DFT results

hybrid DFT (HSE06) run on TaSr2O4 (100) surface in I4/mmm, film thickness 6.0 Å finished: work function φ = 2.5 eV
DFT (PBEsol) run on CaNi4Sn2 in I4/mcm, (101) surface, 8.1 Å film finished: surface energy σ = 1.5 J m⁻²
CAM-B3LYP run on BiAgF4 in P4/mmm finished: calculated bandgap = 7.0 eV
r2SCAN+D3(BJ) run on H3OBr in R3m finished: m_e* = 0.37 m₀
AM05 run on Sn2HfMg (11-20) surface in R-3m, film thickness 8.3 Å finished: electronic density of states near the Fermi level (within about 0.2 eV) = 0.547 states/eV per atom
HSE12 run on CuPdSrGe2 (100) surface in I-4m2, film thickness 6.5 Å finished: electronic density of states near the Fermi level (within about 0.2 eV) = 0.409 states/eV per atom
PET-OMAD-S (machine-learned potential) run on Ag3Au2Pd2 in C2/m finished: enthalpy of formation = -0.1 eV/atom
PBEsol+SOC run on YCo2Ga2 in I4/mmm, (100) surface, 4.0 Å film finished: work function φ = 4.1 eV
r2SCAN+D3(BJ) run on In4La3Mg2 (010) surface in C2/m, film thickness 5.0 Å finished: work function φ = 3.5 eV
MACE-MPA-0 (machine-learned potential) run on MgZn3S3Te in P3m1, neutral Te vacancy (next to 4 Zn), 48-atom cell, from the pure elements finished: formation energy E_f = 2.2 eV
PBEsol+DMFT run on CrLi2NaO4 in I-42m finished: largest persistent d-electron local moment in the paramagnet = 0.929 Bohr magnetons, highest instantaneous on-site magnetic moment of the d electrons = 1.771 Bohr magnetons
PET-OMat-S (machine-learned potential) run on Rh3IrCa2 in R-3m, platinum substitutional on iridium (Pt_Ir), 1 out of 4 finished: ΔE_sub = -1.0 eV
r2SCAN+SOC run on Hg2Cd3S2Se3 in R3m finished: calculated max. energy gap near E_F = 0.211 eV, calculated gap between the highest occupied and lowest unoccupied levels = 0.211 eV
MVS run on Cd3SnTe4 in I-42m, neutral Sn vacancy, 32-atom cell (remark: doubtful: the moment doesn't fit the electron count, so bands are partly filled on this k-mesh) finished: total spin moment per cell = 0.535 Bohr magnetons, maximum site-projected spin moment = 0.061 Bohr magnetons
DFT (PBEsol) run on FeCsF4 in P4/nmm, radium substitutional on cesium (Ra_Cs) (site 2 of 2), 1 out of 4 (remark: not the ground state) finished: total spin moment per cell = 19 Bohr magnetons, maximum site-projected spin moment = 4.065 Bohr magnetons
PET-OMat-S (machine-learned potential) run on Ga4BAs5 in R3m, neutral vacant arsenic site (Va_As) (site 3 of 5), pure-element reservoirs, 70-atom supercell finished: formation energy E_f = 2.5 eV
DFT (PBEsol) run on SrPdCuAsSb in P4/nmm finished: bulk modulus B = 84 GPa
AM05 run on Mo2NbSi6 in C222 finished: electronic density of states near the Fermi level (within about 0.4 eV) = 0.271 states/eV per atom
hybrid DFT (HSE06) run on Ni2ScB in P3_212, platinum substitutional on nickel (Pt_Ni), 1 out of 18 (remark: doubtful: it includes the strain energy of another functional's geometry) finished: ΔE_sub = -1.1 eV
DFT (r2SCAN) run on PtCoWTi in Pmmm, lead substitutional on platinum (Pb_Pt), 1 out of 8 finished: electronic density of states near the Fermi level (within about 0.4 eV) = 0.803 states/eV per atom
BEEF-vdW run on Al3Co (0001) surface in P6_3/mmc, film thickness 3.7 Å finished: magnetic moment = 0.2 μB/atom
BEEF-vdW run on Co6Sc2B in Fm-3m, neutral vacant cobalt site (Va_Co), 36-site supercell finished: electronic density of states near the Fermi level (within about 0.4 eV) = 1.163 states/eV per atom, maximum site-projected spin moment = 0.970 Bohr magnetons
DFT (LDA) run on BiAgSF2 in Cmcm, phosphorus substitutional on sulfur (P_S), 1 out of 6 finished: calculated max. energy gap near E_F = 1.149 eV, calculated gap between the highest occupied and lowest unoccupied levels = 0.170 eV
DFT (PBEsol) run on AlPd7Ge2 in I4/mmm, neutral antisite aluminum on the germanium sublattice (Al_Ge), 30-site supercell finished: electronic density of states near the Fermi level (within about 0.4 eV) = 0.284 states/eV per atom
hybrid DFT (HSE06) run on Zn6HgCdSe8 in P-42m finished: enthalpy of formation = -0.8 eV/atom
PBEsol+DMFT run on In3Se4 in R-3m, titanium substitutional on indium (Ti_In) (3-fold site), 1 out of 12 finished: largest persistent d-electron local moment in the paramagnet = 0.333 Bohr magnetons, highest instantaneous on-site magnetic moment of the d electrons = 1.514 Bohr magnetons
hybrid DFT (HSE06) run on Sn3ScMg2 (100) surface in Cmmm, film thickness 9.0 Å (remark: doubtful: it includes the strain energy of another functional's geometry) finished: surface energy σ = 0.7 J m⁻²
PET-MAD-S 1.6 (machine-learned potential) run on Zn2AuCa (010) surface in Cmcm, film thickness 9.9 Å finished: surface energy σ = 0.8 J m⁻²
v2-sregTM run on AlCrZrC in P-6m2, neutral vacant aluminum site (Va_Al) (18-fold site), 32-site supercell finished: electronic density of states near the Fermi level (within about 0.4 eV) = 0.538 states/eV per atom, degree of spin polarisation around E_F = 15.04 %, total spin moment per cell = 14.56 Bohr magnetons, maximum site-projected spin moment = 2.135 Bohr magnetons
EV93 run on BaScSn in P4/nmm, (100) surface, 12.4 Å film finished: electronic density of states near the Fermi level (within about 0.2 eV) = 1.329 states/eV per atom
DFT (r2SCAN) run on IrRu3 (100) surface in Pmmn, film thickness 6.4 Å finished: work function φ = 5.2 eV
DFT (LDA) run on Fe2RbTe3 in Cmcm, neutral vacant rubidium site (Va_Rb), 24-site supercell finished: electronic density of states near the Fermi level (within about 0.4 eV) = 0.738 states/eV per atom, total spin moment per cell = 0.001 Bohr magnetons, maximum site-projected spin moment = 2.268 Bohr magnetons